Formula & Symmetry & Method & K0 [GPa] \\
\hline
V2InC & P63/mmc & PBEsol & 171 \\
C4 Nb3 Ti1 & Cmmm, #65 & r2SCAN & 300 \\